First-principles data

With PBE, we obtain for an O-on-N substitution (ON) (next to 6 Mo) in hexagonal CrMo₃N₄ [P6̄m2, #187] (1 in 16) (remark: doubtful) a ΔE_sub of -0.57 eV.
With SevenNet-l3i5 (machine-learned potential), we obtain for a Sb-on-Sn substitution (SbSn) in trigonal SnZrSe₃Te [P3m1, #156] (1 in 4) (remark: doubtful: it includes the strain energy of another functional's geometry) a ΔE_sub of 0.55 eV.
With r²SCAN, we obtain for an As-on-O substitution (AsO) in rhombohedral ordered Sr₀.₅Ca₀.₅O [R3̄m, #166] (1 in 14) a ΔE_sub of 7.12 eV.
Calculations on a Ge-on-P substitution (GeP) in monoclinic Ga₃PAs₂ [Cm, #8] (1 in 6) with PET-OMat-S (machine-learned potential) yield a ΔE_sub of 1.10 eV.
Calculations on a Ga-on-Ge substitution (GaGe) in monoclinic LiGeTaO₅ [C2/c, #15] (1 in 4) with PBEsol yield a ΔE_sub of 1.79 eV.
Calculations on Ga substituting for Al in TaOs2Al [Fm-3m] (1 in 8) with WC (remark: doubtful: it includes the strain energy of another functional's geometry) yield a ΔE_sub of 0.88 eV.
With PBEsol, we obtain for a Ga-on-Sb substitution (GaSb) in cuprostibite (Cu₂Sb) (1 in 8) a ΔE_sub of 0.09 eV.
With PBEsol, we obtain for a Sn-on-Al substitution (SnAl) in trigonal AlGa₂AsSb₂ [P3m1, #156] (1 in 4) (remark: doubtful) a ΔE_sub of 0.81 eV.
With PBE, we obtain for a Pt-on-Cu substitution (PtCu) in trigonal Al₃CuCo [P3m1, #156] (1 in 6) (remark: doubtful: it includes the strain energy of another functional's geometry) a ΔE_sub of -1.54 eV.
Calculations on a Si-on-P substitution (SiP) in trigonal B₃N₂P [P3m1, #156] (1 in 4) with LDA (remark: doubtful: it includes the strain energy of another functional's geometry) yield a ΔE_sub of 1.25 eV.
Calculations on a vanadium-on-Ti substitution in orthorhombic perovskite TiBaO₃ (1 in 6) with PBE (remark: doubtful: it includes the strain energy of another functional's geometry) yield a ΔE_sub of 2.50 eV.
With vdW-DF, we obtain for Ta substituting for Nb in WNbS3Te [P3m1] (1 in 4) (remark: doubtful: it includes the strain energy of another functional's geometry) a ΔE_sub of 0.22 eV.